When YScN2 (space group P4/mmm) is calculated with PBE (remark: without LO-TO splitting), the highest zone-center phonon frequency is 512 cm-1.
When MoP2 (space group C2/m) is calculated with MACE-MPA-0 (machine-learned potential) (remark: without LO-TO splitting), the highest zone-center phonon frequency is 333 cm-1.
When ScV2N2Br (space group P-6m2) is calculated with PBE (remark: without LO-TO splitting), the highest zone-center phonon frequency is 508 cm-1.
We ran SevenNet-l3i5 (machine-learned potential) on KAgBr2 (space group P-3m1) (remark: without LO-TO splitting) and found that its highest zone-center phonon frequency is 131 cm-1.